At the HSE06 level, LaIn2 (space group Fd-3m) shows an E_form of -0.62 eV per atom.
At the SevenNet-l3i5 (machine-learned potential) level, cubic TiCuZnAl (space group No. 216) shows an E_form of -0.23 eV per atom.
At the AM05 level, tetragonal CaZrIr2 (space group No. 123) shows an E_form of -0.55 eV per atom.
According to r²SCAN+SOC, cubic RhBiS (space group No. 198) has an E_form of -0.47 eV per atom.
At the HSE06 level, orthorhombic BaAl2Te4 (space group No. 66) shows an E_form of -1.08 eV per atom.
At the HSE06 level, SrLi2SiSSe3 (space group Cm) shows an E_form of -1.38 eV per atom.
At the HSE06 level, WTiSiGe3 (space group Cm) (remark: doubtful: it includes the strain energy of another functional's geometry) shows an E_form of -0.18 eV per atom.
At the r2SCAN level, rhombohedral Sr2SeTe (space group No. 166) shows an E_form of -2.19 eV per atom.
According to r²SCAN+D3(BJ), trigonal La4Sb2S3 (space group No. 164) has an E_form of -1.95 eV per atom.
At the SevenNet-0 (machine-learned potential) level, tetragonal ScIr2NiB (space group No. 123) shows an E_form of -0.62 eV per atom.
According to PBEsol, hexagonal ScPtNiGa (space group No. 187) has an E_form of -0.82 eV per atom.
According to PBEsol, rhombohedral Mo2GaC (space group No. 160) has an E_form of -0.19 eV per atom.
According to PBEsol, orthorhombic AlGa3Sb2Bi2 (space group No. 42) has an E_form of -0.02 eV per atom.
At the PBEsol level, VRh (space group P4/mmm) shows an E_form of -0.38 eV per atom.
At the SevenNet-l3i5 (machine-learned potential) level, Li2SiTe3 (space group Cc) shows an E_form of -0.55 eV per atom.
According to PBEsol, tetragonal TiAu3In2 (space group No. 123) has an E_form of -0.25 eV per atom.
According to TM, tetragonal ZrTi2InB (space group No. 123) has an E_form of -0.43 eV per atom.
According to r²SCAN+D4, orthorhombic Al3InO4Cl4 (space group No. 42) (remark: doubtful: it includes the strain energy of another functional's geometry) has an E_form of -2.42 eV per atom.
According to r²SCAN+D3(BJ), hexagonal BiSeBr (space group No. 186) has an E_form of -0.72 eV per atom.
At the PBEsol level, monoclinic LiNaZnS2 (space group No. 15) shows an E_form of -1.02 eV per atom.
At the PET-MAD-S 1.6 (machine-learned potential) level, cubic K2CdF6 (space group No. 225) shows an E_form of -2.11 eV per atom.
According to rVV10, rhombohedral Ge3S5Se (space group No. 146) has an E_form of -0.25 eV per atom.
At the PBEsol level, rhombohedral YInSSe (space group No. 160) shows an E_form of -1.35 eV per atom.
According to MACE-MPA-0 (machine-learned potential), trigonal Ca2SnSe3 (space group No. 164) has an E_form of -1.48 eV per atom.
According to r²SCAN+D3(BJ)-ATM, cubic Li6SbO5I (space group No. 216) has an E_form of -1.89 eV per atom.
According to SCAN, trigonal KPS2 (space group No. 164) has an E_form of -0.46 eV per atom.
At the SCAN level, WPt4 (space group I4/m) (remark: doubtful: it includes the strain energy of another functional's geometry) shows an E_form of -0.32 eV per atom.
At the RPA@r²SCAN level, rhombohedral Ca2NBr (space group No. 166) shows an E_form of -1.61 eV per atom.
According to vdW-DF2, tetragonal AsGaO2S (space group No. 99) has an E_form of -1.08 eV per atom.
At the LDA level, orthorhombic Pt2Au (space group No. 71) (remark: doubtful: it includes the strain energy of another functional's geometry) shows an E_form of 0.11 eV per atom.
At the PBEsol level, tetragonal LaZn2Sb (space group No. 123) shows an E_form of -0.42 eV per atom.
According to LDA, rhombohedral ScPt2Ga4 (space group No. 166) (remark: doubtful: it includes the strain energy of another functional's geometry) has an E_form of -0.75 eV per atom.